Computed values

Crystal	Case	Theory	Remark	¹¹⁵In quadrupolar coupling constant C_Q [MHz]	EFG tensor asymmetry
low-density a-InGaZnO4 model with ρ = 4.75 g·cm⁻³	In atom (bonded to 5 O at 2.03 to 2.30 Å), defect-free, quenched sample 1	r2SCAN	such values missed their lab check, which had only other elements; a learned potential made the glass	-314	0.84